Computed values

BaMnCm2S5 (space group I4/mcm) | r2SCAN meta-GGA | Ba 5p orbital occupancy per atom 6.0 | mean energy of the filled barium 5p states measured from the valence band edge -12.62 eV | Mn 3d orbital occupancy per atom 5.4 | mean energy of the filled manganese 3d states measured from the valence band edge -2.59 eV | Cm 6d orbital occupancy per atom 1.9 | Cm 5f orbital occupancy per atom 7.1
Ba3Zn5In2O11 (space group F-43m) | r2SCAN meta-GGA | Ba 5p orbital occupancy per atom 5.9 | mean energy of the filled barium 5p states measured from the valence band edge -11.28 eV | Zn 3d orbital occupancy per atom 9.9 | mean energy of the filled zinc 3d states measured from the valence band edge -4.56 eV | In 5s orbital occupancy per atom 0.6 | mean energy of the filled indium 5s states measured from the valence band edge -4.60 eV
La6RuSb2 (space group P-62m) | r2SCAN+rVV10 | La 5d orbital occupancy per atom 2.2 | barycentre of the filled part of the La 5d band referenced to the Fermi energy -1.65 eV | La 4f orbital occupancy per atom 0.2 | barycentre of the filled part of the La 4f band referenced to the Fermi energy -1.36 eV | Ru 4d orbital occupancy per atom 7.4 | barycentre of the filled part of the Ru 4d band referenced to the Fermi energy -1.97 eV
NiErGe₃ (space group Cmmm) | r2SCAN meta-GGA | Ge 4p orbital occupancy per atom 2.8 | barycentre of the filled part of the Ge 4p band referenced to the Fermi energy -3.87 eV
GaZn₂NiLa (space group Imm2) | r2SCAN meta-GGA | La 5d orbital occupancy per atom 2.5 | barycentre of the filled part of the La 5d band referenced to the Fermi energy -2.25 eV | La 4f orbital occupancy per atom 0.2 | barycentre of the filled part of the La 4f band referenced to the Fermi energy -1.47 eV | Ni 3d orbital occupancy per atom 8.9 | barycentre of the filled part of the Ni 3d band referenced to the Fermi energy -1.67 eV
ScNi2Zn4 (space group I4/mmm) | r2SCAN meta-GGA | Sc 3d orbital occupancy per atom 2.3 | barycentre of the filled part of the Sc 3d band referenced to the Fermi energy -2.13 eV | Ni 3d orbital occupancy per atom 9.0 | barycentre of the filled part of the Ni 3d band referenced to the Fermi energy -1.68 eV | Zn 3d orbital occupancy per atom 9.9 | barycentre of the filled part of the Zn 3d band referenced to the Fermi energy -7.50 eV
ScGd₃O₆ (space group Cmc2₁) | r2SCAN meta-GGA | O 2p orbital occupancy per atom 4.9 | mean energy of the filled oxygen 2p states measured from the valence band edge -1.73 eV
Tl₂PtC₄N₄ (space group P2₁/c) | r2SCAN meta-GGA | C 2p orbital occupancy per atom 2.5 | mean energy of the filled carbon 2p states measured from the valence band edge -3.50 eV | N 2p orbital occupancy per atom 3.6 | mean energy of the filled nitrogen 2p states measured from the valence band edge -2.77 eV